Computed values

elementary step cyclo[C(C(CH)(CH3))CHCHC(CH2)CHCH]* -> cyclo[C(C(C)(CH3))CHCHC(CH2)CHCH]* + H* on the Ru(10-11) surface | optB88-vdW//rev-vdW-DF2 (remark: not checked against measurements) | reaction energy at infinite separation of the adsorbed species: -0.25 eV
elementary step NH* → H* + N* on NH/Mo(110) (7.1 NH nm⁻² preadsorbed), slab area 1.12 × 10⁻¹⁴ cm² per cell | optB88-vdW//rev-vdW-DF2 (remark: not checked against measurements; the layer rearranges into a higher form than its reference, and a lower one may exist; the layer has a lower arrangement that the search missed; the search may have missed a lower arrangement of the layer) | reaction energy at infinite separation of the adsorbed species: -0.25 eV
amorphous SiO2 with an areal OH density of 4.1 groups/nm², reaction O-H* + O-SiH3* → (O)2SiH2* + H2 (later ligand exchange; following O-H* + SiH3(NiPr2) → O-SiH3* + HNiPr2; the grafted Si is bonded to one O of the surface), slab model with a 1.45 nm² lateral cell | r2SCAN+rVV10 (remark: not checked against measurements; one patch of a glass that a learned potential made) | energy change of reaction, final state = separated products: -0.72 eV | surface reaction energy excluding product desorption: -0.78 eV | energy needed to release the adsorbed product into the gas phase: 0.06 eV